Ag4K2Se3 (C2/m) by r2SCAN+rVV10 -> magnetization M 0.00 μB per atom
La3Li3As4 (I-43d) by r2SCAN+rVV10 -> average volume per atom 21.4 Å3/atom
ZrAgCl7 (C2/m) by r2SCAN+rVV10 -> formation energy per atom -1.35 eV per atom
SnHf2O6 (Pnnm) by r²SCAN -> magnetization M 0.00 μB per atom